According to the free ion's multiplets, Yb3Rh3Ga8 [Immm] has a μ_eff (free f ion, 300 K) of 4.5 μ_B. According to the free ion's multiplets, GdHfH4 [P4/mmm] has a μ_eff (free f ion, 300 K) of 7.9 μ_B. According to the free ion's multiplets, YbAg4 [I4/m] has a μ_eff (free f ion, 300 K) of 0.00 μ_B. According to the free ion's multiplets, perovskite PrScO3 has a μ_eff (free f ion, 300 K) of 3.6 μ_B. According to the free ion's multiplets, YbNiPF [P4/nmm] has a μ_eff (free f ion, 300 K) of 0.00 μ_B.